DFT results

tetragonal Nb2Cr (#139) by DFT (PBEsol) → density of states N(E) averaged over approximately EF ± 0.4 eV 1.075 states/eV per atom
MgRh2Al (Fm-3m), neutral O interstitial, 32-atom cell by MS-PBEl → density of states N(E) averaged over approximately EF ± 0.4 eV 0.277 states/eV per atom
tetragonal WPt12Cu3 (#123), nickel incorporated on the platinum sublattice (Ni_{Pt}) (site 5 of 5), 8.33% Ni substitution by hybrid DFT (HSE06) → density of states N(E) averaged over approximately EF ± 0.4 eV 0.495 states/eV per atom, spin polarization near the Fermi level 0.84 %, total spin moment ms of the cell 1.897 μB, largest single-site spin moment (m_max) 1.355 μB
monoclinic In2Al4N3P3 (#8), selenium incorporated on the phosphorus sublattice (Se_{P}) (next to 2 Al and 2 In), 16.7% Se substitution by hybrid DFT (HSE06) → density of states N(E) averaged over approximately EF ± 0.4 eV 0.110 states/eV per atom
triclinic Ti2V8GeSi5 (#1), neutral antisite titanium on the vanadium sublattice (Ti_{V}) (site 4 of 4), 32-atom host supercell by DFT (r2SCAN) → density of states N(E) averaged over approximately EF ± 0.4 eV 0.750 states/eV per atom
tetragonal Ti2NbSn (#123), neutral antisite titanium on the tin sublattice (Ti_{Sn}), 32-atom host supercell by optB88-vdW → density of states N(E) averaged over approximately EF ± 0.4 eV 1.030 states/eV per atom
trigonal discandium carbide (Sc2C) (#164), nitrogen incorporated on the carbon sublattice (N_{C}), 1 of 9 replaced by hybrid DFT (HSE06) → density of states N(E) averaged over approximately EF ± 0.4 eV 0.580 states/eV per atom
rhombohedral Sc8Ge3BiTe4 (#166), aluminum incorporated on the germanium sublattice (Al_{Ge}), 1 of 6 replaced by r2SCAN+SOC → density of states N(E) averaged over approximately EF ± 0.4 eV 0.288 states/eV per atom
tetragonal SrMg2Y (#123), neutral vacant strontium site (Va_{Sr}), 32-atom host supercell by r2SCAN+SOC → density of states N(E) averaged over approximately EF ± 0.4 eV 0.904 states/eV per atom
tetragonal Co4PtNi15 (#123), gallium incorporated on the cobalt sublattice (Ga_{Co}) (site 1 of 2), 25% Ga substitution by DFT (PBEsol) → density of states N(E) averaged over approximately EF ± 0.4 eV 1.325 states/eV per atom, spin polarization near the Fermi level -58.73 %, total spin moment ms of the cell 13.7 μB, largest single-site spin moment (m_max) 1.776 μB
A15 Cr3Ir by DFT (PBEsol) → density of states N(E) averaged over approximately EF ± 0.4 eV 1.359 states/eV per atom
Mn2FeGa (P4/mmm), neutral Mn-on-Fe antisite, 32-atom cell by DFT (r2SCAN) (remark: doubtful: it relaxed to a cell whose proportions differ from the given one's by over 8%) → density of states N(E) averaged over approximately EF ± 0.4 eV 0.620 states/eV per atom, spin polarization near the Fermi level -57.80 %, total spin moment ms of the cell 74.72 μB, largest single-site spin moment (m_max) 3.490 μB
orthorhombic Sc3FeC3 (#63), neutral vacant scandium site (Va_{Sc}) (site 2 of 2), 28-atom host supercell by DFT (PBEsol) → density of states N(E) averaged over approximately EF ± 0.4 eV 0.571 states/eV per atom
rhombohedral NaFe2BiO6 (#146), neutral vacant iron site (Va_{Fe}) (site 1 of 2), 40-atom host supercell by DFT (PBEsol) (remark: doubtful: the moment doesn't fit the electron count, so bands are partly filled on this k-mesh) → density of states N(E) averaged over approximately EF ± 0.4 eV 0.322 states/eV per atom, spin polarization near the Fermi level -3.85 %, total spin moment ms of the cell 21.66 μB, largest single-site spin moment (m_max) 2.505 μB
Zr4CoNi3 (Pmm2), Hf substituting for Zr (next to 4 Co and 3 Ni), 1 in 16 by hybrid DFT (HSE06) → density of states N(E) averaged over approximately EF ± 0.4 eV 0.566 states/eV per atom
tetragonal Hf2MnB2 (#127), molybdenum incorporated on the manganese sublattice (Mo_{Mn}), 1 of 6 replaced by DFT (r2SCAN) → density of states N(E) averaged over approximately EF ± 0.4 eV 0.388 states/eV per atom
orthorhombic Ta3NbC2N2 (#25) by hybrid DFT (HSE06) → density of states N(E) averaged over approximately EF ± 0.4 eV 0.393 states/eV per atom
monoclinic La2Lu2Co2Sn5 (#8) by BLYP → density of states N(E) averaged over approximately EF ± 0.4 eV 0.700 states/eV per atom
monoclinic FeCo2AlC (#10) by hybrid DFT (HSE06) → density of states N(E) averaged over approximately EF ± 0.4 eV 0.116 states/eV per atom, spin polarization near the Fermi level 42.53 %, largest single-site spin moment (m_max) 2.600 μB
HfGa7 (Fm-3m), Si substituting for Ga (next to 12 Ga), 1 in 28 by hybrid DFT (HSE06) → density of states N(E) averaged over approximately EF ± 0.4 eV 0.380 states/eV per atom
tetragonal CaRhN (#131), neutral vacant rhodium site (Va_{Rh}), 24-atom host supercell by DFT (r2SCAN) → density of states N(E) averaged over approximately EF ± 0.4 eV 0.482 states/eV per atom
Fe9Al7In5 (P1) by hybrid DFT (HSE06) → density of states N(E) averaged over approximately EF ± 0.4 eV 0.241 states/eV per atom, spin polarization near the Fermi level -19.86 %, largest single-site spin moment (m_max) 2.817 μB
orthorhombic PtPd2Ni5 (#25), neutral vacant platinum site (Va_{Pt}), 32-atom host supercell by r2SCAN+rVV10 → density of states N(E) averaged over approximately EF ± 0.4 eV 1.003 states/eV per atom, spin polarization near the Fermi level -68.48 %, total spin moment ms of the cell 20.23 μB, largest single-site spin moment (m_max) 0.964 μB
tetragonal Hf3Si2 (#127), lead incorporated on the hafnium sublattice (Pb_{Hf}) (6-fold site), 1 of 18 replaced by MVS → density of states N(E) averaged over approximately EF ± 0.4 eV 0.486 states/eV per atom
VTaC2 (P3) by optB88-vdW → density of states N(E) averaged over approximately EF ± 0.4 eV 0.488 states/eV per atom
1T-palladium diselenide, tin incorporated on the palladium sublattice (Sn_{Pd}), 1 of 9 replaced by r2SCAN+rVV10 → density of states N(E) averaged over approximately EF ± 0.4 eV 0.364 states/eV per atom
hexagonal Y5Si3 (#193) by DFT (PBEsol) → density of states N(E) averaged over approximately EF ± 0.4 eV 0.681 states/eV per atom
MoPt2Si2Ge (Pmc21) by TM → density of states N(E) averaged over approximately EF ± 0.4 eV 0.236 states/eV per atom
orthorhombic Pd2B (#58), magnesium incorporated on the palladium sublattice (Mg_{Pd}), 1 of 16 replaced by HSEsol → density of states N(E) averaged over approximately EF ± 0.4 eV 0.199 states/eV per atom
monoclinic lead cobalt tungstate (Pb2CoWO6) (#12), niobium incorporated on the tungsten sublattice (Nb_{W}), 1 of 4 replaced by DFT (PBEsol) (remark: not the ground state) → density of states N(E) averaged over approximately EF ± 0.4 eV 0.357 states/eV per atom, spin polarization near the Fermi level -86.11 %, total spin moment ms of the cell 13 μB, largest single-site spin moment (m_max) 2.667 μB
delafossite PdCoO2 (#166), tin incorporated on the cobalt sublattice (Sn_{Co}), 1 of 7 replaced by DFT (r2SCAN) → density of states N(E) averaged over approximately EF ± 0.4 eV 0.310 states/eV per atom
trigonal In3Al5N6P2 (#156), neutral interstitial indium (In_{i}), 64-atom host supercell by vdW-DF2 → density of states N(E) averaged over approximately EF ± 0.4 eV 0.056 states/eV per atom